DFT results

* intermetallic TaRhIrAl [Pmmm]: vdW-DF-cx (remark: without LO-TO splitting) top zone-centre optical mode 327 1/cm
* sodium iridium selenide NaIrSe2 [P-3m1]: GGA-PBEsol (remark: without LO-TO splitting) top zone-centre optical mode 226 1/cm
* NbTiGe2As2 [P4mm]: SevenNet-0 (machine-learned potential) (remark: without LO-TO splitting) top zone-centre optical mode 255 1/cm
* Li6PO5F [F-43m]: GGA-PBEsol (remark: without LO-TO splitting) top zone-centre optical mode 1029 1/cm
* TiTa4CN4 [P3m1]: GGA-PBEsol (remark: without LO-TO splitting) top zone-centre optical mode 673 1/cm
* CoAl3 [P4/mmm]: HSE (remark: without LO-TO splitting) top zone-centre optical mode 339 1/cm
* Mo2RhAl [Pmmm]: GGA-PBEsol (remark: without LO-TO splitting) top zone-centre optical mode 348 1/cm
* La2NiN2 [I4/mmm]: LDA (remark: without LO-TO splitting) top zone-centre optical mode 618 1/cm